First-principles data

| Crystal | System | Functional | Remark | Result |
|---|---|---|---|---|
| the reaction Rh(Me-amd)(CO)2* → Rh(CH3NC(CH3)NCH2)(CO)2* + H* on Rh(111) precovered with 11.4 Al per nm² | 1.57 nm² cell, Me-amd: N,N'-dimethylacetamidinate | harmonic transition-state theory on rev-vdW-DF2 | this method missed its lab check on clean surfaces' barriers; the layer has a lower arrangement that the search missed; the surface itself rearranges; the search may have missed a lower arrangement of the layer; may be too fast, as any rise to the separated fragments isn't counted | log10 of the reaction probability per collision from the gas (300 °C) 0.0 |
| the reaction CH3OH* → CH2OH* + H* on Ru(0001) precovered with 1.9 (Cp) per nm² | 1.59 nm² cell | harmonic transition-state theory on r²SCAN+rVV10//rev-vdW-DF2 | the same calculation in rev-vdW-DF2 missed its lab check on clean surfaces' barriers; any barrier to entering the layer is left out | log10 of the reaction probability per collision from the gas (300 °C, if the layer doesn't block it) -2.8 |
| surface reaction Ir(acac)(CO)2* → Ir(CH3C(O)CC(CH3)O)(CO)2* + H* on the Ir(211) surface carrying 7.7 preadsorbed CO per square nanometre | 1.82 nm² cell, acac: acetylacetonate | harmonic transition-state theory on rev-vdW-DF2 | this method missed its lab check on clean surfaces' barriers; the barrier may be far too high, as the path may not begin at the reactant's lowest pose; may be too fast, as any rise to the separated fragments isn't counted | log10 of the reaction probability per collision from the gas (300 °C, if the layer doesn't block it) 0.0 |
| reaction Mo(CH2CHCH2)Cp(CO)2* → Mo(CH2CHCH2)(CO)2* + (Cp)* on Mo(110) precovered with 11.4 O per nm² | slab area 1.75 × 10⁻¹⁴ cm² per cell | harmonic transition-state theory on rev-vdW-DF2 | this method missed its lab check on clean surfaces' barriers; the layer has a lower arrangement that the search missed; the layer rearranges into a higher form than its reference, and a lower one may exist; a lower path may have been missed; only an estimate, as no saddle converged; may be too fast, as any rise to the separated fragments isn't counted; DFT didn't follow the whole path | log10 of the reaction probability per collision from the gas (300 °C, if the layer doesn't block it) -19.4 |
| RuCl4* → RuCl3* + Cl* on Ru/Si-terminated CsCl-type RuSi(110) with 6.2 Cl/nm² preadsorbed | slab area 0.97 × 10⁻¹⁴ cm² per cell | harmonic transition-state theory on rev-vdW-DF2 | this method missed its lab check on clean surfaces' barriers; the saddle has no imaginary mode on a rigid slab; the surface itself rearranges; the layer rearranges into a higher form than its reference, and a lower one may exist; the search may have missed a lower arrangement of the layer; any barrier to entering the layer is left out; may be too fast, as any rise to the separated fragments isn't counted | log10 of the reaction probability per collision from the gas (300 °C, if the layer doesn't block it) 0.0 |
| Ti(CH3)Cl3* → TiCl3* + CH3* on silicon-terminated C54-TiSi2(111) with 17.6 preadsorbed Ti/nm² | slab area 1.36 × 10⁻¹⁴ cm² per cell | harmonic transition-state theory on rev-vdW-DF2 | this method missed its lab check on clean surfaces' barriers; may be too fast, as any rise to the separated fragments isn't counted | log10 of the reaction probability per collision from the gas (300 °C) 0.0 |
| reaction Cu(P(CH3)3)(acac)* → Cu(P(CH3)3)* + acac* on Al-terminated θ-CuAl2(001) precovered with 2.7 CH3CH(CH2)CH3 per nm² | 1.83 nm² cell, acac: acetylacetonate | harmonic transition-state theory on rev-vdW-DF2 | this method missed its lab check on clean surfaces' barriers; the layer rearranges into a higher form than its reference, and a lower one may exist; the search may have missed a lower arrangement of the layer; no saddle, as the path falls straight to the products; may be too fast, as any rise to the separated fragments isn't counted | log10 of the reaction probability per collision from the gas (300 °C, if the layer doesn't block it) 0.0 |
| the reaction SiH4* → SiH3* + H* on Si-terminated NbSi2(10-12) precovered with 16.3 F per nm² | 1.53 nm² cell | harmonic transition-state theory on r²SCAN+rVV10//rev-vdW-DF2 | the same calculation in rev-vdW-DF2 missed its lab check on clean surfaces' barriers; the layer has a lower arrangement that the search missed; the surface itself rearranges; the layer rearranges into a higher form than its reference, and a lower one may exist; may include a further rebuilding of the surface | log10 of the reaction probability per collision from the gas (300 °C, if the layer doesn't block it) -14.5 |
| the reaction SiH3N(CH3)2* → SiH2N(CH3)2* + H* on Si-terminated tetragonal MoSi2(112) precovered with 4.0 N(CH3)2 per nm² | 1.24 nm² cell | harmonic transition-state theory on RPBE//rev-vdW-DF2 | the surface itself rearranges; may be too fast, as any rise to the separated fragments isn't counted | log10 of the reaction probability per collision from the gas (300 °C, if the layer doesn't block it) -27.5 |
| the reaction SiHCl3* → SiCl3* + H* on Si-terminated tetragonal WSi2(112) precovered with 6.4 Br per nm² | 1.24 nm² cell | harmonic transition-state theory on r²SCAN+rVV10//rev-vdW-DF2 | the same calculation in rev-vdW-DF2 missed its lab check on clean surfaces' barriers; the layer has a lower arrangement that the search missed; the barrier may be too high, as the path starts above the reactants' lowest state; the surface itself rearranges; the layer rearranges into a higher form than its reference, and a lower one may exist; may be too fast, as any rise to the separated fragments isn't counted | log10 of the reaction probability per collision from the gas (300 °C, if the layer doesn't block it) -15.1 |
| the reaction Al(C2H5)3* → Al(C2H5)2* + C2H5* on Al/Sc-terminated Al3Sc(111) precovered with 3.4 N(CH3)2 per nm² | 1.16 nm² cell | harmonic transition-state theory on r²SCAN+rVV10//rev-vdW-DF2 | the same calculation in rev-vdW-DF2 missed its lab check on clean surfaces' barriers; the layer rearranges into a higher form than its reference, and a lower one may exist; any barrier to entering the layer is left out; may be too fast, as any rise to the separated fragments isn't counted | log10 of the reaction probability per collision from the gas (300 °C, if the layer doesn't block it) -9.3 |
| the reaction Ni(CH2CHCH2)(Cp)* → Ni(CH2CHCH)(Cp)* + H* on Si-terminated NiSi2(111) precovered with 5.2 CH2CHCH2 per nm² | 1.15 nm² cell | harmonic transition-state theory on RPBE//rev-vdW-DF2 | the layer has a lower arrangement that the search missed; the surface itself rearranges; counts from the reactant's rearranged layer; the top may be too high, as its layer is in a higher form than the reactant's; the search may have missed a lower arrangement of the layer; may be too fast, as any rise to the separated fragments isn't counted | log10 of the reaction probability per collision from the gas (300 °C, if the layer doesn't block it) -33.3 |
| reaction NiCp(NO)* → Ni(NO)* + (Cp)* on Al/Ni-terminated NiAl(110) precovered with 22.4 Ni per nm² | slab area 0.94 × 10⁻¹⁴ cm² per cell | harmonic transition-state theory on r²SCAN+rVV10//rev-vdW-DF2 | the same calculation in rev-vdW-DF2 missed its lab check on clean surfaces' barriers; the surface itself rearranges; may include the slab's own magnetism; the layer rearranges into a higher form than its reference, and a lower one may exist; only an estimate, as no saddle converged; may be too fast, as any rise to the separated fragments isn't counted | log10 of the reaction probability per collision from the gas (300 °C) 0.0 |
| the reaction Co(CO)4* → Co(CO)3* + CO* on Co/Si-terminated CoSi(100) precovered with 12.8 H per nm² | 1.17 nm² cell | harmonic transition-state theory on optB88-vdW//rev-vdW-DF2 | the same calculation in rev-vdW-DF2 missed its lab check on clean surfaces' barriers; may be too fast, as any rise to the separated fragments isn't counted; further bonds break past the saddle | log10 of the reaction probability per collision from the gas (300 °C, if the layer doesn't block it) 0.0 |
| decomposition of adsorbed Al(CH3)3 to adsorbed Al(CH3)2 and adsorbed CH3 on the Pt(111) surface | - | harmonic transition-state theory on rev-vdW-DF2 | this method missed its lab check on barriers; a reactant or product has no intact minimum; further bonds break past the saddle | log10 of the reaction probability per collision from the gas (300 °C) 0.0 |
| elementary step RuH2(PF3)4* → RuH2(PF3)3* + PF3* over the Al termination of RuAl(100) in the presence of preadsorbed hydrogen (13.6 atoms/nm²) | slab area 1.61 × 10⁻¹⁴ cm² per cell | harmonic transition-state theory on rev-vdW-DF2 | this method missed its lab check on clean surfaces' barriers; any barrier to entering the layer is left out; only an estimate, as no saddle converged; may be too fast, as any rise to the separated fragments isn't counted | log10 of the reaction probability per collision from the gas (300 °C, if the layer doesn't block it) 0.0 |